Al4Sb3As (P-43m), Sn on Sb's site, an ordered alloy | DD-RSH-CAM | shortest Sn–Al bond length, q = +1: 2.66 Å | Sn off-site displacement, q = +1: 0.11 Å | shortest Sn–Al bond length, q = 0: 2.65 Å | Sn off-site displacement, q = 0: 0.04 Å